First-principles data

According to ωB97M-V/SMD//B3LYP-D4, the aqueous cleavage of the Si-O bond of SiF3-OSiH3 (a cluster model of SiO2) by OH⁻ (4 further explicit waters, etchant at 1 mol/L, associative path) (remark: this method missed its lab check) has a ΔE_elec of hydrogen-transfer TS4 relative to infinitely separated reactants of -99.8 kJ/mol, an electronic energy change from the separate reactants to the fourth intermediate (adduct) of -118.1 kJ/mol, an E_el(TS5, Si–O cleavage) − E_el(separated reactants) of -113.3 kJ/mol and an electronic energy of the product complex relative to the isolated reactants of -144.5 kJ/mol.
According to ωB97M-V/SMD//B3LYP-D4, aqueous-phase Ti–O bond scission in the TiO2 cluster model Ti(OH)3-OTi(OH)3 by HO2⁻ without O–O cleavage in the anion (3 additional explicit H₂O, etchant at 1 mol L⁻¹, path starting with binding of the new group at the metal center) (remark: this method missed its lab check; includes the metal's uptake of water; the metal may hold too few waters; forms with a further bridge, which can be much lower, were left out) has an electronic energy of TS4 (Ti–O bond cleavage) relative to the separated reactants of -123.3 kJ/mol.
At the ωB97M-V/SMD//B3LYP-D4 level, neutral Si–N bond hydrolysis in SiF3–N(CH3)2 (SiCN cluster model) in water (model with 3 extra explicit waters, reacting associatively in pure water) (remark: this method missed its lab check) shows an electronic energy of the fourth transition state relative to the separated reactants (Si-N breaks and 2 H transfers) of -58.2 kJ/mol and an electronic energy of the product complex relative to the isolated reactants of -167.3 kJ/mol.
At the ωB97M-V/SMD//B3LYP-D4 level, the aqueous cleavage of the Si-O bond of SiF2-O in the ring SiF2O(SiH2O) (a cluster model of strained SiO2) by H3PO4 (3 further explicit waters, etchant at 1 mol/L, associative path) (remark: this method missed its lab check) shows a ΔE_elec of hydrogen-transfer TS4 relative to infinitely separated reactants of -86.1 kJ/mol, an electronic energy change from the separate reactants to the fourth intermediate (adduct) of -91.4 kJ/mol, an E_el(TS5, Si–O cleavage) − E_el(separated reactants) of -87.5 kJ/mol and an electronic energy of the product complex relative to the isolated reactants of -151.9 kJ/mol.
According to ωB97M-V/SMD//B3LYP-D4, the aqueous cleavage of the Si-Si bond of SiF2-Si on an edge of a ten-atom silicon cage capped with H, as on a (100) face (a cluster model of silicon), by F⁻ with NH4⁺ (1 M pre-complexed etchant, +3 explicit H2O, associative route) (remark: this method missed its lab check) has a ΔE_elec of hydrogen-transfer TS4 relative to infinitely separated reactants of -24.6 kJ/mol and an electronic energy of the product complex relative to the isolated reactants of -178.5 kJ/mol.